Task: estimate the DFT (r2SCAN) result for AlIn2Se2O2 (C2/m).
Answer: average distance from the O site to its 5 nearest neighbors 2.249 Å